[ωB97X-D3(BJ)] gaseous W(CO)4(thf)⁻, doublet, anion of: tetracarbonyl(tetrahydrofuran)tungsten: Hirshfeld charge on the W atom = -0.03 e, least positive Hirshfeld charge on one carbonyl ligand = -0.31 e, most positive Hirshfeld charge on one carbonyl ligand = -0.26 e, Hirshfeld charge on the tetrahydrofuran ligand = 0.15 e, Hirshfeld spin population on the W atom = 0.39, lowest Hirshfeld spin population on one carbonyl ligand = -0.04